We ran revTPSS on rhombohedral strontium carbonate (SrCO$_3$) (R3m) and found that its hole effective mass (harmonic mean over directions) is 1.889 m_0.